Calculated properties

Compound  Space group  System  Theory  Remark  Result
bare Mo(110)  -  C atom (in C4H12N2Sn; bonded to 3 H and N; one of 4 alike) of reacted Sn(NMe2)4 (split into C4H12N2Sn (on Mo) and 2 × C2H6N (on Mo)), coverage 0.89 per nm²  r²SCAN ΔSCF on r²SCAN+rVV10 geometries  not checked against measurements; other products may be lower; the hole is probably overscreened in this small cell; a charge-transfer final state, so the main line may lie higher  core-level C 1s binding-energy shift (relative to C bonded to 3 H and N in gaseous Sn(NMe2)4, after adding the adsorbate-free surface's work function) -0.20 eV; final-state (screening) part of the C 1s shift (relative to C bonded to 3 H and N in gaseous Sn(NMe2)4, after adding the adsorbate-free surface's work function) -1.57 eV
fcc/C49 interface with Cu(111) ∥ HfSi2(001)  -  listed from the bottom up, matched at 19:4 surface cells, strained by up to 1.9%, each crystal's close-packed rows turned from the last one's by 1°  r²SCAN + Landauer transport  this method missed its lab check on sharp joins of pure metals; an idealized interface; may not be converged  specific resistance 5.27 fΩ m²; mean electron reflection probability (incident from the lower Cu) 87.2 %; mean electron reflection probability (incident from the upper HfSi2) 64.0 %; Landauer conductance per area 0.1435 ×10¹⁵ S/m²
OH⁻ formation from SbO(OH) by gas-phase DEA with loss of neutral SbO  -  -  ωB97M-V//ωB97X-D3(BJ)  not checked against measurements  thermochemical threshold energy at 0 K 1.96 eV
pristine (100) surface of TiN  -  reaction [C5H4N]* + Mo(PhEt)2 → [C5H4N]Mo(PhEt)* + PhEt (Mo(PhEt)2 = bis(ethylbenzene)molybdenum) at a full inhibitor layer of pyridine (bound by pyridine → C5H4N* + ½ H2; 4.5 per nm²), less one molecule per cell,, 1.78 nm² cell, gas at 10 Pa  transition-state theory on rev-vdW-DF2//r²SCAN+rVV10  not checked against measurements; a spectator ligand has slipped on or left its metal; a structure isn't fully relaxed; from a constrained structure, not a true saddle; with estimated vibrations  log10 of the net rate per site in s⁻¹, ignoring competing reactions (150 °C) -25.9; log10 of the net rate per site in s⁻¹, ignoring competing reactions (250 °C) -21.3; log10 of the net rate per site in s⁻¹, ignoring competing reactions (350 °C) -18.1
gaseous RuO2I  -  name: iododioxoruthenium  ωB97M-V//ωB97X-D3(BJ)  not checked against measurements  vertical ionization energy 9.86 eV; adiabatic electron affinity 3.61 eV
the reaction CH3C(O)CHCHCHCH* → CH3C(O)CHCCHCH* + H* on Ir(111)  -  -  RPBE//rev-vdW-DF2  not checked against measurements  reaction energy (each species adsorbed separately) -0.28 eV
gaseous Al(OAc)3  -  name: tris(acetato)aluminium  ωB97M-V//ωB97X-D3(BJ)  -  O 2p share of the orbital emptied by vertical ionization 98 %; root-mean-square radius of the orbital emptied by vertical ionization 2.1 Å
amorphous In-Ga-Zn-O (In:Ga:Zn = 3:2:1)  -  Ga atom (neighbours O at 1.80, 1.85 and 1.88 Å; nearest metal Ga at 2.73 Å; 1.9 Å from the defect) at an O vacancy (charge +1; the missing O was bonded to 2 In and 2 Ga; nearest metals Ga at 1.8 Å, Ga at 1.9 Å, In at 2.2 Å, In at 2.4 Å and Ga at 3.5 Å)  DFT (r2SCAN)  not checked against measurements; a learned potential made the glass; this method's Ga and In couplings were 30 to 70% too small in two measured radicals; the isotropic part lacks core polarization; this form is never the stable one in HSE06  isotropic ⁶⁹Ga hyperfine coupling 479 MHz; principal ⁶⁹Ga hyperfine value (smallest in size) 428 MHz; principal ⁶⁹Ga hyperfine value (middle in size) 438 MHz; principal ⁶⁹Ga hyperfine value (largest in size) 572 MHz
clean ruthenium (0001) surface  -  reaction EtOH → OEt* + H* (by O-H scission; EtOH = ethanol), 1.01 nm² cell  optB88-vdW//r²SCAN+rVV10  r2SCAN+rVV10 missed its lab check on barriers  activation barrier (from the adsorbed state) 0.78 eV; transition-state energy (relative to the separated reactants) -0.07 eV
reaction Ni(dmap)2(g) + H2(g) → Ni(s) + 2 CH3CHCHN(CH3)CH3(g) + 2 H2O(g)  -  dmap: 1-dimethylamino-2-propoxide  CCSD(T) with measured sublimation enthalpies  -  reaction enthalpy at 298 K 0.76 eV
NO2 on hydroxylated α-Al2O3(0001) with 15.3 bridging OH per nm²  -  coverage 0.73 per nm², intact  r²SCAN+rVV10  -  shortest hydrogen bond (O-H···O, from the surface's H to the acceptor) 2.27 Å; largest change in N-O bond length on adsorption 0.007 Å
β-N4Si3  -  La substituting for Si, charge -1, La relaxed off the site, like an interstitial beside a vacancy, no free-carrier scattering, 1e20 defects/cm³, averaged over directions  HSE06 (partly with r²SCAN force constants) + T-matrix and Boltzmann transport  the same calculation in r2SCAN missed its lab check on dopants that give free carriers; the defect's scattering is probably a little low; this method makes the pure crystal's conductivity far too high; a defect's relative effect may be much too large  reduction of the lattice thermal conductivity at 300 K 73 %
an isolated pair of neutral Ag and Sb atoms  -  lowest electronic state found, relative to the separate atoms  scalar-relativistic ωB97M-V  not checked against measurements  interaction energy (1.4 Å apart) 47.01 eV; interaction energy (1.5 Å apart) 29.93 eV; interaction energy (1.6 Å apart) 18.86 eV; interaction energy (1.8 Å apart) 6.862 eV; interaction energy (2 Å apart) 1.646 eV; interaction energy (2.2 Å apart) -0.579 eV
HF* ⟶ F* + H* at the Si-terminated RhSi(011) surface (MnP structure, lattice constants b < a < c)  -  -  harmonic transition-state theory on rev-vdW-DF2  this method missed its lab check on barriers  log10 of the forward rate constant in s⁻¹ (200 °C) 11.1; log10 of the forward rate constant in s⁻¹ (300 °C) 11.1; log10 of the forward rate constant in s⁻¹ (400 °C) 11.1; log10 of the backward rate constant in s⁻¹ (300 °C, per site at unit coverages) -1.4; log10 of the reaction probability per collision from the gas (300 °C) -0.4
interstitial O in a stack of monoclinic HfO2(010) between TiN(001) electrodes  -  9.4 Å from the electrode's outer plane at interface 1, in the monoclinic HfO2, 9.4×10¹³ per cm²  DFT (r2SCAN)  one site in one model; the defect moves or rebonds away from this site; includes a wider rearrangement of the stack; a lone defect's would differ; only one void was searched; not checked against measurements  formation energy at the electrode's Fermi level (against O2 molecules) -5.11 eV
c-BN  -  boron–nitrogen divacancy, charge -1, spin 1/2, about Cs symmetry  PBEsol on HSE06 geometries  -  net spin on all the B atoms 0.03 electrons; net spin on all the N atoms 0.97 electrons
polar Pca2₁ phase of HfO2 with 3.12 cat.% Sc and F on 1.56% of anion sites  -  stress-free, one quasi-random Hf31ScO63F cell, uniform polarization reversal through the tetragonal structure  r²SCAN+rVV10  -  mean travel of the anions relative to the cations 0.568 Å; effective charge of an anion over its travel -1.91 e
monoclinic polymorph of HfO2 (space group P21/c)  -  clamped to the polar phase's (111) plane at +1% biaxial strain, in its own lowest orientation  r²SCAN+rVV10  -  mean Bader charge of Hf 2.72 e; mean Bader charge of O -1.36 e
amorphous In-Zn oxide (In:Zn = 1:2)  -  metal with a share of the trapped electrons at interstitial H (charge -1; with two electrons trapped on metals)  LAK ΔSCF on r²SCAN geometries  not checked against measurements; a learned potential made the glass; most sites may ionize in a larger cell; some sites include a lasting rearrangement of the glass; most sites are probably less stable than at charge +1  scatter (1σ) of the core-level In 3d binding-energy shift (over 9 sites where that is In) 0.28 eV
tetragonal Al3Ti  I4/mmm, #139  Ti lattice sites left vacant at random, D022 structure, 3.1 per 100 lattice sites, or 12% of the Ti sites, atoms at rest, averaged over directions  PBEsol + Kubo-Greenwood  not checked against measurements  residual resistivity 109 μΩ cm; residual resistivity per defect concentration 35 μΩ cm per % of sites
phosphosilicate glass with one P to eight Si (modelled as Si32P4O74)  -  reaction P=O + HF → P(F)-OH of one molecule with one P=O bond, at one 1.45 Å bond picked for a low product, with the attacked P bonded to 4 O, and the double bond's O to 1 P  transition-state theory on r²SCAN+rVV10  not checked against measurements; the glass is a bond-switching model; no tunnelling or back reaction  log10 of the prefactor in s⁻¹ (including the zero-point term, 900 °C) 12.5
gaseous SnO2⁻  -  doublet, anion of: tin dioxide  ωB97X-D3(BJ)  -  zero-point energy 0.097 eV
gas-phase dissociative ionization e⁻ + Ru(CO)(CNMe) → Ru(CO) + CNMe⁺ + 2 e⁻  -  CNMe: methyl isocyanide  B2GP-PLYP-D3(BJ)//ωB97X-D3(BJ)  not checked against measurements; a ground state's spin is unsure  thermochemical threshold energy at 0 K 13.43 eV
Cu_3 cluster on the clean ZrN(100) surface  -  lowest form found, unreacted with the surface  DFT-PBEsol  the same calculation in r2SCAN+rVV10 missed its lab check  binding energy per atom against isolated adatoms (positive if bound) 0.54 eV; energy to detach one atom as an isolated adatom 0.70 eV; energy per atom relative to the bulk metal 1.18 eV; binding energy per atom against free atoms (positive if bound) 2.90 eV